Simulation summary

1. Sb4SeTe5, sheet: r2SCAN+D4 ionization energy 4.97 eV